DFT results

Q: What does optB88-vdW give for HfTaCSn (Pmm2) (on the lattice of GeTaCSn)?
A: The density of states within about 0.2 eV of the Fermi level is 0.971 states/eV per atom and the mean Fermi velocity is 2.565 10⁵ m/s.

Task: estimate the MS2 result for Cr3GeP (P-421m) (remark: doubtful).
Answer: density of states within about 0.2 eV of the Fermi level 0.458 states/eV per atom, spin polarisation near the Fermi level 60.11 % and largest spin moment on one atom 2.439 μB

Q: What does GGA-PBE give for Ni2InSb (Immm) (at 6 GPa)?
A: The density of states within about 0.2 eV of the Fermi level is 0.522 states/eV per atom and the mean Fermi velocity is 4.724 10⁵ m/s.

Q: What does PBE+D3(BJ) give for AsClV (P3m1) ((0001) plane strained biaxially by +3%)?
A: The density of states within about 0.2 eV of the Fermi level is 0.703 states/eV per atom, the spin polarisation near the Fermi level is 3.82 %, the largest spin moment on one atom is 0.487 μB, the energy relative to the unstrained cell is 14.23 meV/atom and the mean in-plane stress, positive in tension is 4.339 GPa.